We ran a dielectric-dependent hybrid with spin–orbit coupling on NaTa0.75Nb0.25O3/Ba0.5Pb0.5TiO3 on Ba0.5Pb0.5TiO3(001) and found that its Ev(NaTa0.75Nb0.25O3) - Ev(Ba0.5Pb0.5TiO3) is -0.959 eV, its computed band gap of NaTa0.75Nb0.25O3 is 3.760 eV and its computed band gap of Ba0.5Pb0.5TiO3 is 2.553 eV.